Sn4Y5 (space group #193) / r2SCAN / shear modulus of elasticity 38 GPa / elastic modulus (E) 95 GPa
Al3CuHfSc (space group #164) / r2SCAN / shear modulus of elasticity 90 GPa / elastic modulus (E) 213 GPa
W4Ti3C7 (space group #166) / r2SCAN / shear modulus of elasticity 251 GPa / elastic modulus (E) 604 GPa
Al2MgSiN4 (space group #121) / r2SCAN / shear modulus of elasticity 120 GPa / elastic modulus (E) 301 GPa
Sn2Mo (space group #180) / r2SCAN / shear modulus of elasticity 76 GPa / elastic modulus (E) 190 GPa
B2CS (space group #26) / r2SCAN / shear modulus of elasticity 222 GPa / elastic modulus (E) 497 GPa
Sc2Hf5S13 (space group R3) / r²SCAN+rVV10 / shear modulus of elasticity 28 GPa / elastic modulus (E) 69 GPa
Os3TiSi2 (space group #164) / r2SCAN / shear modulus of elasticity 151 GPa / elastic modulus (E) 388 GPa
AlCuS2 (space group #33) / r²SCAN+rVV10 / shear modulus of elasticity 37 GPa / elastic modulus (E) 98 GPa
ReTe2 (space group #2) / r²SCAN+rVV10 / shear modulus of elasticity 26 GPa / elastic modulus (E) 65 GPa
Ta6Ba7O21 (space group #166) / r²SCAN+rVV10 / shear modulus of elasticity 78 GPa / elastic modulus (E) 199 GPa
In2Mg3O6 (space group #12) / r2SCAN / shear modulus of elasticity 84 GPa / elastic modulus (E) 208 GPa
Ga4PdPaSb (space group #123) / r2SCAN / shear modulus of elasticity 41 GPa / elastic modulus (E) 107 GPa
α-Rh2As / r²SCAN+rVV10 / shear modulus of elasticity 83 GPa / elastic modulus (E) 220 GPa
Lu8Al7SbO24 (space group P-1) / r2SCAN / shear modulus of elasticity 94 GPa / elastic modulus (E) 245 GPa
Al16Pd7Sc6 (space group #160) / r2SCAN / shear modulus of elasticity 55 GPa / elastic modulus (E) 143 GPa